First-principles data

FeMgO12P3Ti (space group R3c, No. 161); r2SCAN+U; linear pressure coefficient of E_g 27.5 meV/GPa; calculated bandgap volume deformation potential α_V -3.74 eV; calculated hydrostatic deformation potential of the lowest direct gap (dE/d ln V) -3.74 eV; d(log moment)/d(log volume) 0.02; K 136 GPa
Na5LuMo4O16 (sodium lutetium molybdenum oxide) (space group I41/a, No. 88); r2SCAN meta-GGA; linear pressure coefficient of E_g -2.6 meV/GPa; calculated bandgap volume deformation potential α_V 0.15 eV; calculated hydrostatic deformation potential of the lowest direct gap (dE/d ln V) 0.15 eV; K 57.8 GPa
Ba2TiS4 (space group P21/c); r2SCAN+rVV10; linear pressure coefficient of E_g -11.4 meV/GPa; calculated bandgap volume deformation potential α_V 0.43 eV; calculated hydrostatic deformation potential of the lowest direct gap (dE/d ln V) 0.40 eV; K 38.3 GPa
InVF4 (space group C2/c); r2SCAN+U; linear pressure coefficient of E_g -153 meV/GPa; calculated bandgap volume deformation potential α_V 5.25 eV; calculated hydrostatic deformation potential of the lowest direct gap (dE/d ln V) 5.15 eV; d(log moment)/d(log volume) 0.01; K 34.2 GPa
C8H16FeN4Na2O4S2 (space group P21/c, No. 14); r2SCAN+rVV10; linear pressure coefficient of E_g 72.5 meV/GPa; calculated bandgap volume deformation potential α_V -1.74 eV; calculated hydrostatic deformation potential of the lowest direct gap (dE/d ln V) -1.74 eV; K 24.0 GPa
Cs2Mg(SeO4)2·6H2O (space group P21/c, No. 14); r2SCAN meta-GGA; linear pressure coefficient of E_g 84.3 meV/GPa; calculated bandgap volume deformation potential α_V -2.04 eV; calculated hydrostatic deformation potential of the lowest direct gap (dE/d ln V) -2.07 eV; K 24.2 GPa
orthorhombic acetic acid (C2H4O2); r2SCAN+rVV10; linear pressure coefficient of E_g -71.0 meV/GPa; calculated bandgap volume deformation potential α_V 0.87 eV; calculated hydrostatic deformation potential of the lowest direct gap (dE/d ln V) 0.87 eV; K 12.2 GPa
HKO5Si2 (space group Pnma, No. 62); r2SCAN meta-GGA; linear pressure coefficient of E_g 107 meV/GPa; calculated bandgap volume deformation potential α_V -4.00 eV; calculated hydrostatic deformation potential of the lowest direct gap (dE/d ln V) -4.44 eV; K 37.5 GPa